Within PBEsol, triclinic Ni$_3$MnBa$_4$As$_4$N$_2$ [#1] (remark: doubtful: the cell and its end members may not have kept one structure) is found to have an energy of mixing from Ba2Ni2As2N and Ba2Mn2As2N in the C2/m structure of -30.12 meV/atom.